Simulation summary

HSE06-D3(BJ)//r2SCAN+rVV10 gives the reaction Ni(dmpe)* + 2 Cl* → Ni vacancy + NiCl2(dmpe)(g) (dmpe = 1,2-bis(dimethylphosphino)ethane) at a top Ni atom (originally bonded to 5 Cl) on NiCl2(10-14) (1.44 nm² cell) (remark: not checked against measurements; another spin state is close in energy) an energy change on desorption of the etch product of 3.31 eV. r2SCAN+rVV10 gives ZnMe2 adsorbed on amorphous SiO2 with 4.1 OH per nm² (molecularly adsorbed at 0.69 per nm²) (remark: this method missed its lab check; one small patch, and a learned potential made the glass; the surface is metastable, as it has a lower form) an adsorption energy E_ads (negative = exothermic) of -0.65 eV. PBEsol (partly with r2SCAN force constants) + T-matrix and Boltzmann transport predicts that Zr on In's site in ZnInGaO4 (R3m) (ordered model, charge +1, no free-carrier scattering, 1e20 defects/cm³, averaged over directions) (remark: the same calculation in r2SCAN missed its lab check on dopants that give free carriers; the change in the bonds probably reaches beyond the atoms calculated; the real, disordered material conducts heat much less well) has a lattice thermal conductivity κL at room temperature in the mass-only approximation for defect scattering of 23.0 W/(m·K). r2SCAN+rVV10 predicts that the reaction PH3(g) → PH2* + H* (dissociative adsorption) at neighbouring atoms of two dimers in one row (bare Ge and bare Ge) on clean Si(001) 2×1 (2.36 nm² slab cell) has a d(P–Ge) at the TS (bond formed) of 2.34 Å, a d(H–Ge) at the TS (bond formed) of 1.84 Å, a transition-state interatomic distance of the P–H bond broken in the reaction of 1.77 Å and a lower bound on the size of the imaginary frequency along the reaction coordinate at the TS of 889 cm⁻¹. ωB97M-V//ωB97X-D3(BJ) predicts that the gas-phase dissociation iPr-fmd⁻ → CH3CHNCHNCH(CH3)2 + CH3⁻ (parent molecule: the neutral radical of the N,N'-diisopropylformamidinato ligand) (remark: not checked against measurements) has a reaction energy for dissociation at 0 K of 3.02 eV. PBEsol ΔSCF on r2SCAN+rVV10 geometries predicts that a C atom (bonded to H and 2 C, and to Ti of the surface) of intact adsorbed MgCp2 on bare TiSi2 (001) substrate (C54 phase) (θ = 0.64 nm⁻²) (remark: its lab check passed, but had no case like this; the thin slab distorts; the surface is metastable, as it has a lower form; partly dissociated, with a bond stretched by over 18%) has an EB(C 1s) (EF = 0, calibrated to one experimental line) of 284.18 eV. rev-vdW-DF2//r2SCAN+rVV10 gives Hf(NEtMe)4 adsorbed on amorphous HfO2 with 6.7 OH per nm² (coverage 0.42 per nm², reacted: HfC12H33N4 (with H from the surface, on O)) (remark: not checked against measurements; one small patch, and a learned potential made the glass; other products may be lower) a reactive adsorption energy relative to the gas-phase molecule (negative = exothermic) of -2.07 eV. optB88-vdW//rev-vdW-DF2 gives the surface reaction *HCl → *Cl + *H on the Mo(110) surface already carrying 5.3 chlorine atoms per nm² (simulation cell of 1.12 nm² in the surface plane) (remark: the same calculation in rev-vdW-DF2 missed its lab check on clean surfaces' barriers; an adsorbed state may be short-lived; the saddle is mainly another motion than the bond's breaking) an Ea from the adsorbed reactant of 0.21 eV. r2SCAN+rVV10 predicts that SiH(NMe2)3 adsorbed on Ru(0001), with a full layer of H in fcc hollows (coverage 0.99 per nm², intact) has a d_min(H_ads···Ru_surf), nonbonded of 2.61 Å. r2SCAN on r2SCAN+rVV10 geometries predicts that an N atom (in F4H3MoN2; bonded to H, N and Mo) of the adsorbed product of the step N-MoF5* + N2H4 → N-MoF4(NHNH2)* + HF (earlier: MoF6 binds at N-H and loses F as HF) on (0001) face of beta-Si3N4 bearing 6.0 NH2 and 6.0 NH species per square nanometre (θ = 0.67 nm⁻²) (remark: the product may have lower forms) has a Bader charge on N in the ground state of -0.73 e. r2SCAN + Kubo-Greenwood on PBEsol geometries predicts that vacancies created by randomly removing Si atoms in hexagonal pentatitanium trisilicide (Ti5Si3) (P63/mcm) (6.2 defects per 100 lattice sites, i.e. 17% of the Si sublattice, static lattice, directionally averaged) (remark: not checked against measurements; may be somewhat high, as the method gives the perfect crystal a resistivity too; the host has few or slow carriers, so it may be off severalfold; run without spin, though such a defect may be magnetic) has an electrical resistivity in the T → 0 limit of 143 uOhm cm and a specific residual resistivity of the defects ρ0/c of 23 μΩ cm per % of sites. rev-vdW-DF2//r2SCAN+rVV10 gives the reaction TiCl4 → TiCl3* + Cl* on bare Co(0001) (0.84 nm² cell) (remark: r2SCAN+rVV10 missed its lab check on barriers) an activation energy from the adsorbed state of 0.24 eV and a transition-state energy relative to the separated reactants of -2.12 eV. rev-vdW-DF2 gives Hf(NH3)Br4 on the Hf/N-terminated (100) surface of HfN (remark: the program warned about an electronic state) a Bader net charge Q_ads of -0.89 e, an adsorption-induced work function change at a coverage of one adsorbate per 1.03 nm² of -0.25 eV and a highest adsorbate normal-mode frequency (harmonic approximation) of 3454 cm⁻¹. transition-state theory on rev-vdW-DF2//r2SCAN+rVV10 gives dicarbonyl(methylcyclopentadienyl)(nitrosyl)molybdenum adsorbed on a full inhibitor layer of acetylacetone (enol) (bound by Hacac → C5H7O2* + ½ H2; 2.7 per nm²) on bare W(110) (1.48 nm² cell, gas at 10 Pa) (remark: not checked against measurements; with estimated vibrations) a lg θeq for molecular adsorption at 250 °C, with no reactions considered of -10.0.